Simulation summary

crystal  space group  functional  lowest zone-center optical phonon frequency (negative if imaginary) [cm⁻¹]
MnAl5  P-62m  PET-OMat-S (machine-learned potential)  115.2